(001) monoclinic SnGeO4 surface (P21/c, monoclinic), 9.8 Å film; RPBE; calculated smallest direct gap 0.892 eV
monoclinic cadmium zinc mercury selenide Cd2ZnHgSe4 (Pc, monoclinic); HSE06; calculated band gap E_g 1.05 eV
(100) orthorhombic titanium tin oxide TiSnO4 surface (Cmmm, orthorhombic), 10.0 Å film; HSE06; E_vac − E_CBM 6.13 eV
CrAs, (010) film, about 7 Å thick; PBE; work function 4.76 eV